DFT results

formula; system; method; remark; result
α-cristobalite SiO2(101) surface with 4.9 single silanol groups per nm²; "C atom (in C11H13Hf; bonded to H, 2 C and Hf; one of 10 alike) of the adsorbed product of the step O-H* + HfCp2Me2 → O-Hf(C5H5)2Me* + CH4, adsorption density 0.61 nm⁻²"; HSE06 ΔSCF on r²SCAN+rVV10 geometries; "not checked against measurements; the product may have lower forms"; core-level C 1s binding-energy shift (relative to C bonded to H, 2 C and Hf in gaseous HfCp2Me2) 0.02 eV
(2×2)-O_hcp/Ru(0001) at θ_O = 0.25; "C atom (bonded to 3 H and B; C-B 1.64 Å) of intact adsorbed BMe3, adsorption density 0.99 nm⁻²"; RPBE ΔSCF on r²SCAN+rVV10 geometries; not checked against measurements; core-level C 1s binding-energy shift (relative to C bonded to 3 H and B in gaseous BMe3, after adding the adsorbate-free surface's work function) -2.13 eV
bare Mo(110); "C atom (bonded to H and 2 C, and to Mo of the surface; C-C 1.45 Å, C-surface Mo 2.20 Å; one of 3 alike) of intact adsorbed aniline, coverage 0.89 per nm²"; PBEsol ΔSCF on r²SCAN+rVV10 geometries; not checked against measurements; core-level C 1s binding-energy shift (relative to C bonded to H and 2 C in gaseous aniline, 1.39 and 1.40 Å from its heavy neighbours, after adding the adsorbate-free surface's work function) -0.83 eV
pristine (-111) facet of m-HfO2; "C atom (in C5HF6O2; bonded to H and 2 C) of reacted hexafluoroacetylacetone (enol) (split into C5HF6O2 (on Hf) and H (on O)), adsorption density 0.76 nm⁻²"; PBEsol ΔSCF on r²SCAN+rVV10 geometries; "not checked against measurements; other products may be lower"; core-level C 1s binding-energy shift (relative to C bonded to H and 2 C in gaseous Hhfac) -1.47 eV
amorphous Al2O3 bearing 7.2 fluorine atoms per square nanometer; "C atom (in CH3; bonded to 3 H, and to Al of the surface) of reacted InMe3 (split into C2H6In (on F) and CH3 (on Al)), adsorption density 0.90 nm⁻²"; PBEsol ΔSCF on r²SCAN+rVV10 geometries; "not checked against measurements; one small patch, and a learned potential made the glass; the surface is metastable, as it has a lower form; other products may be lower"; core-level C 1s binding-energy shift (relative to C bonded to 3 H and In in gaseous InMe3) 0.88 eV
silicon (100) surface in the 2×1 reconstruction with one hydrogen atom bonded to each dimer atom; "C atom (in C3H9HfO3; bonded to 3 H and O; one of 3 alike) of the adsorbed product of the step Si-H* + Hf(OMe)4 → Si-Hf(OMe)3* + MeOH, adsorption density 0.85 nm⁻²"; PBEsol ΔSCF on r²SCAN+rVV10 geometries; "not checked against measurements; the product may have lower forms"; core-level C 1s binding-energy shift (relative to C bonded to 3 H and O in gaseous Hf(OMe)4) -0.41 eV